tungsten-electrode MIM stack, W(110)/a-HfO2/W(110), interface 1 by DFT-HSE06 (remark: one small model of the interface; this method failed its lab check on electron barriers) => energy separation of the Fermi level above the oxide valence band maximum 3.96 eV
amorphous HfO2 layer between TiN(001) electrodes, interface 2 by DFT-HSE06 (remark: one small model of the interface; this method failed its lab check on electron barriers) => energy separation of the Fermi level above the oxide valence band maximum 4.55 eV